crystal, symmetry, functional, result
CaCoGa2, R-3m, r2SCAN, interband ε_2 at 0.5 eV 54; interband ε_2 at 0.75 eV 54; interband ε_2 at 1 eV 44; interband ε_2 at 1.25 eV 30; interband ε_2 at 1.5 eV 21; interband ε_2 at 2 eV 11
MgNi2RuC, P4/mmm, r2SCAN, interband ε_2 at 3 eV 7.7; interband ε_2 at 5 eV 5.9
CeV2Al20, Fd-3m, r2SCAN, interband ε_2 at 0.5 eV 139; interband ε_2 at 0.75 eV 120; interband ε_2 at 1 eV 85; interband ε_2 at 1.25 eV 58; interband ε_2 at 1.5 eV 44; interband ε_2 at 2 eV 23
Ca3Zn2Ga3, Cmcm, r2SCAN, interband ε_2 at 0.5 eV 56; interband ε_2 at 0.75 eV 36; interband ε_2 at 1 eV 21; interband ε_2 at 1.25 eV 18; interband ε_2 at 1.5 eV 28; interband ε_2 at 2 eV 19
BaCu2Sn, P63/mmc, r2SCAN, interband ε_2 at 3 eV 6.6; interband ε_2 at 5 eV 4.2
Sc2Ru5ZnB2, P4/mbm, r2SCAN, interband ε_2 at 0.5 eV 90; interband ε_2 at 0.75 eV 44; interband ε_2 at 1 eV 51; interband ε_2 at 1.25 eV 32; interband ε_2 at 1.5 eV 20; interband ε_2 at 2 eV 14
MgNb3Ru4, I4/mmm, r2SCAN, interband ε_2 at 3 eV 29; interband ε_2 at 5 eV 13
CaGa3, P63/mmc, r2SCAN, interband ε_2 at 0.5 eV 77; interband ε_2 at 0.75 eV 45; interband ε_2 at 1 eV 37; interband ε_2 at 1.25 eV 31; interband ε_2 at 1.5 eV 31; interband ε_2 at 2 eV 27
V2Ir9Cu, P4/mmm, r2SCAN, interband ε_2 at 3 eV 23; interband ε_2 at 5 eV 8.7
Ca5RhAu4, P4/mmm, r2SCAN, interband ε_2 at 3 eV 5.4; interband ε_2 at 5 eV 4.8
La2Rh2Al, Immm, r2SCAN, interband ε_2 at 3 eV 18; interband ε_2 at 5 eV 6.7
CaLaPt10Sb2, R-3, r2SCAN, interband ε_2 at 3 eV 14; interband ε_2 at 5 eV 7.5
Ir3Te4Se2, C2/m, r2SCAN, interband ε_2 at 3 eV 21; interband ε_2 at 5 eV 8.9
CaMg2Cu9, R-3m, r2SCAN, interband ε_2 at 0.5 eV 105; interband ε_2 at 0.75 eV 69; interband ε_2 at 1 eV 37; interband ε_2 at 1.25 eV 17; interband ε_2 at 1.5 eV 10; interband ε_2 at 2 eV 8.2
Ba2GaAl4Si3, P-4m2, r2SCAN, interband ε_2 at 3 eV 19; interband ε_2 at 5 eV 6.3
BaMgPd, Pnma, r2SCAN, interband ε_2 at 3 eV 8.6; interband ε_2 at 5 eV 3.3
La4Zn3Sb8, I-42m, r2SCAN+rVV10, interband ε_2 at 0.5 eV 18; interband ε_2 at 0.75 eV 12; interband ε_2 at 1 eV 12; interband ε_2 at 1.25 eV 11; interband ε_2 at 1.5 eV 11; interband ε_2 at 2 eV 12
SrRh2InSi, P4/nmm, r2SCAN, interband ε_2 at 0.5 eV 45; interband ε_2 at 0.75 eV 54; interband ε_2 at 1 eV 35; interband ε_2 at 1.25 eV 25; interband ε_2 at 1.5 eV 25; interband ε_2 at 2 eV 15
Mg3AgAu2, P-3m1, r2SCAN, interband ε_2 at 0.5 eV 50; interband ε_2 at 0.75 eV 25; interband ε_2 at 1 eV 23; interband ε_2 at 1.25 eV 25; interband ε_2 at 1.5 eV 24; interband ε_2 at 2 eV 16
ZrCo2Ge2, I4/mmm, r2SCAN, interband ε_2 at 3 eV 14; interband ε_2 at 5 eV 13
Ag2SnBi, P4/mmm, r2SCAN, interband ε_2 at 0.5 eV 76; interband ε_2 at 0.75 eV 67; interband ε_2 at 1 eV 50; interband ε_2 at 1.25 eV 32; interband ε_2 at 1.5 eV 25; interband ε_2 at 2 eV 19
TiMoAuAl, Pmmm, r2SCAN, interband ε_2 at 3 eV 19; interband ε_2 at 5 eV 8.7
MoRh3Ga2, P4/mmm, r2SCAN, interband ε_2 at 0.5 eV 36; interband ε_2 at 0.75 eV 32; interband ε_2 at 1 eV 35; interband ε_2 at 1.25 eV 38; interband ε_2 at 1.5 eV 36; interband ε_2 at 2 eV 26
Nb2Ru5GeB2, P4/mbm, r2SCAN, interband ε_2 at 0.5 eV 36; interband ε_2 at 0.75 eV 7.4; interband ε_2 at 1 eV 8.1; interband ε_2 at 1.25 eV 17; interband ε_2 at 1.5 eV 24; interband ε_2 at 2 eV 28
cubic Laves phase CaAl2, -, r2SCAN, interband ε_2 at 0.5 eV 53; interband ε_2 at 0.75 eV 35; interband ε_2 at 1 eV 30; interband ε_2 at 1.25 eV 19; interband ε_2 at 1.5 eV 15; interband ε_2 at 2 eV 13
CuAuTeSe3, P21/m, r2SCAN, interband ε_2 at 3 eV 10; interband ε_2 at 5 eV 6.9
ScNiPt2, P4/mmm, r2SCAN, interband ε_2 at 0.5 eV 14; interband ε_2 at 0.75 eV 23; interband ε_2 at 1 eV 24; interband ε_2 at 1.25 eV 22; interband ε_2 at 1.5 eV 26; interband ε_2 at 2 eV 33
EuCuAs, P63/mmc, r2SCAN, interband ε_2 at 0.5 eV 22; interband ε_2 at 0.75 eV 11; interband ε_2 at 1 eV 6.7; interband ε_2 at 1.25 eV 3.1; interband ε_2 at 1.5 eV 2.6; interband ε_2 at 2 eV 11
Am2TiO4, I4/mmm, r2SCAN+U, interband ε_2 at 0.5 eV 13; interband ε_2 at 0.75 eV 11; interband ε_2 at 1 eV 12; interband ε_2 at 1.25 eV 15; interband ε_2 at 1.5 eV 9.9; interband ε_2 at 2 eV 2.4
MgTiZn6, P4/mmm, r2SCAN, interband ε_2 at 0.5 eV 69; interband ε_2 at 0.75 eV 42; interband ε_2 at 1 eV 34; interband ε_2 at 1.25 eV 33; interband ε_2 at 1.5 eV 28; interband ε_2 at 2 eV 24
U2Os2Zn, Immm, r2SCAN, interband ε_2 at 3 eV 23; interband ε_2 at 5 eV 11
AgAu4, Immm, r2SCAN, interband ε_2 at 3 eV 6.8; interband ε_2 at 5 eV 4.4